crystal & space group & case & measured & method & remark & result \\
\hline
AuCoS$_{2}$ & R$\bar{3}$m, rhombohedral & - & - & r²SCAN & - & electron band mass 0.51 m₀ \\
Cd$_{4}$N$_{2}$BrI & R$\bar{3}$m, rhombohedral & - & - & PET-MAD-S 1.6 (machine-learned potential) & - & mean atomic volume 19.5 Å3/atom \\
half-Heusler ErPdBi & - & - & - & LDA+U & doubtful & density of states within about 0.4 eV of the Fermi energy 1.438 states/eV per atom; spin polarization near E$_{F}$ -94.20 % \\
manganese diboride & P6$_{3}$/mmc, hexagonal & lattice parameters set to WB$_{2}$ values & unstrained MnB2 (AlB2 type, P6/mmm): saturation moment per atom = 0.0833 μB (bulk magnetic measurements) & HSE06 & - & magnetic moment 1.09 μB/atom \\
BaScAuTe3 & P21/m & - & - & PBEsol & - & bulk elastic modulus 37 GPa \\
LiCd$_{2}$GaTe$_{4}$ & I$\bar{4}$2m, tetragonal & - & - & SevenNet-0 (machine-learned potential) & - & stiffness matrix element C44 14.32 GPa; Poisson's ratio (Voigt–Reuss–Hill average) 0.336; polycrystalline longitudinal sound velocity 2.874 km/s; transverse elastic wave velocity in the polycrystal 1.428 km/s; Debye temperature from elastic wave velocities 147.9 K \\
YZrAl & P4/nmm, tetragonal & - & - & PBEsol & without LO-TO splitting & highest Γ-point phonon frequency 255 cm⁻¹ \\
Hg$_{3}$Zn$_{3}$S$_{4}$Te$_{2}$ & Cm, monoclinic & - & - & PET-OMat-S (machine-learned potential) & - & Debye temperature from elastic wave velocities 195.7 K \\
CSi$_{3}$ & P2/m, monoclinic & - & - & PET-OMat-S (machine-learned potential) & - & maximum zone-centre phonon frequency ω$_{max}$ of the modelled cell 805.7 cm⁻¹ \\
BeHg$_{3}$S$_{4}$ & I$\bar{4}$2m, tetragonal & (001)-plane biaxial strain: +1% & - & PBEsol & - & lowest ω$_{opt}$(Γ) (< 0 if imaginary) 31.01 cm⁻¹ \\
AlGaNP & P1 & +1.5% uniaxial strain along [100] & - & PET-MAD-S 1.6 (machine-learned potential) & - & mean atomic volume 15.3 Å3/atom \\
LaCoCu2 & R3m & - & - & WC & - & density of states within about 0.2 eV of the Fermi energy 0.907 states/eV per atom; average Fermi velocity 2.745 10⁵ m/s \\
TaTiVSi$_{6}$ & Fmm2, orthorhombic & - & - & PBEsol & - & lowest ω$_{opt}$(Γ) (< 0 if imaginary) 114.8 cm⁻¹; e-ph coupling constant 0.368; electronic mean free path at T = 300 K 7.184 nm \\
LaTiPt2Zn & I-4m2 & +1.5% biaxial strain in the (100) plane & - & HSE06 & - & density of states within about 0.2 eV of the Fermi energy 0.718 states/eV per atom; elastic strain energy 3.040 meV/atom; mean biaxial stress (tension positive) 1.549 GPa \\
CaLa$_{2}$Ru & P4/mmm, tetragonal & - & - & HSE06 & - & density of states within about 0.2 eV of the Fermi energy 0.675 states/eV per atom \\
La2Ge2Se & R-3m & at 2 GPa & - & r²SCAN & - & ΔV/V -2.835 % \\
BiSb$_{3}$SeTe$_{5}$ & Cm, monoclinic & - & - & r²SCAN+rVV10 & - & ΔH$_{f}$ -0.19 eV/atom \\
NbW & Cmmm, orthorhombic & - & - & vdW-DF3-opt2 & - & mean atomic volume 16.6 Å3/atom \\
ZnGePSb & Cc, monoclinic & - & - & HSE06 & - & mean atomic volume 24.0 Å3/atom \\
Ba$_{2}$SCl$_{2}$ & P$\bar{3}$m1, trigonal & - & - & optB88-vdW & - & lowest ω$_{opt}$(Γ) (< 0 if imaginary) 64.48 cm⁻¹ \\
Sb$_{2}$Ga$_{3}$BP$_{6}$ & Pmm2, orthorhombic & - & - & rev-vdW-DF2 & doubtful: it includes the strain energy of another functional's geometry & ΔH$_{f}$ 0.01 eV/atom \\
GaAl2P3 & I-4m2 & +2.4% uniaxial strain along [001], other dimensions held & - & r²SCAN & - & elastic strain energy 4.873 meV/atom; stress along the uniaxial loading direction (positive for tension) 3.244 GPa \\
ordered Ga$_{0.8}$Al$_{0.2}$Sb & I$\bar{4}$, tetragonal & - & - & r²SCAN & - & electron band mass 0.04 m₀ \\
Ge$_{2}$N$_{2}$O & Cmc2$_{1}$, orthorhombic & (001)-plane biaxial strain: -0.8% & - & DD-RSH-CAM & - & calculated E$_{g}$ 5.80 eV \\